Computed values

- ZnAl2SnN4 (space group I-4): HSE06 hybrid DFT average electron effective mass 0.24 m₀
- Li2CdGeS2Se2 (space group C2, no. 5): MS-PBEl average electron effective mass 0.24 m₀
- Ba3SeO6 (space group R-3): mTASK average electron effective mass 0.59 m₀
- Ag2AsPN4 (space group I-4, no. 82): r2SCAN meta-GGA average electron effective mass 0.30 m₀
- K2Pt3Se4 (space group Fmmm): vdW-DF3-opt2 (remark: doubtful: it relaxed to a cell whose proportions differ from the given one's by over 8%) average electron effective mass 0.50 m₀
- MgSiPAs (space group Cc, no. 9): DFT (PBEsol) average electron effective mass 0.35 m₀
- ordered Mg0.25Zn0.75Se (space group Pmm2, no. 25): mBJ average electron effective mass 0.21 m₀
- InGaAl2Sb3As (space group Cm, no. 8): mBEEF (remark: doubtful) average electron effective mass 0.15 m₀
- Hf2TiSiC4 (space group P3m1, no. 156): DFT (PBEsol) average electron effective mass 0.50 m₀
- W2O2I5Br3 (space group P1, no. 1): MVS average electron effective mass 0.50 m₀
- In2Al3P4As (space group Imm2, no. 44): r2SCAN meta-GGA (remark: doubtful) average electron effective mass 0.34 m₀
- Ba3Ca2SnS6 (space group C2): r2SCAN meta-GGA average electron effective mass 0.49 m₀
- AgMg2GaSe4 (silver magnesium gallium selenide) (space group I-42m, no. 121): DFT (PBEsol) average electron effective mass 0.13 m₀
- YScO2H2 (space group P-4m2, no. 115): MS1 average electron effective mass 0.88 m₀
- Li4NCl (space group R-3m, no. 166), under biaxial strain of +1% in the (0001) plane, other dimensions fixed: rev-vdW-DF2 average electron effective mass 0.39 m₀
- ZrSi2C3 (space group Imm2): EV93 average electron effective mass 0.35 m₀
- ordered AlAs0.8Sb0.2 (space group I-4m2, no. 119): r2SCAN+D3(BJ)-ATM (remark: doubtful) average electron effective mass 0.35 m₀
- B2NP (space group P-4m2): GFN1-xTB (tight binding) average electron effective mass 0.98 m₀
- Cd5SSeTe3 (space group R3m, no. 160): HISS average electron effective mass 0.14 m₀
- PbMgC2O6 (space group R-3, no. 148): mBJ (remark: doubtful) average electron effective mass 1.67 m₀
- KLaZr2O6 (potassium lanthanum zirconium oxide) (space group P4/mmm, no. 123): DFT (PBEsol) average electron effective mass 0.56 m₀
- Rb2PdF3Br (space group Amm2): r2SCAN meta-GGA (remark: doubtful) average electron effective mass 1.56 m₀
- RbAg2H3 (rubidium silver hydride) (space group Immm, no. 71): DFT (PBEsol) average electron effective mass 0.15 m₀
- Mo3Te2SSe3 (space group Cm, no. 8): r2SCAN+rVV10 (remark: doubtful) average electron effective mass 0.61 m₀
- Mg3ZnSTe3 (space group R3m, no. 160): DFT (PBEsol) average electron effective mass 0.18 m₀
- ordered BeTe0.5Se0.5 (space group Cmmm, no. 65): HLE16 (remark: doubtful) average electron effective mass 0.47 m₀
- Y2SeO5 (space group Aem2): r2SCAN+D3(BJ) average electron effective mass 1.78 m₀
- Mg2NBr (space group R3m, no. 160): GLLB-SC average electron effective mass 0.25 m₀
- CuHg2GaTe2SeS (space group P1, no. 1): HISS+SOC average electron effective mass 0.09 m₀
- BaCaZnS3 (space group Cmcm): r2SCAN meta-GGA average electron effective mass 0.47 m₀
- Ba3Lu4O9 (space group R32): r2SCAN meta-GGA average electron effective mass 0.59 m₀
- Na2YScSe4 (sodium yttrium scandium selenide) (space group P2/m, no. 10): r2SCAN meta-GGA (remark: doubtful) average electron effective mass 0.66 m₀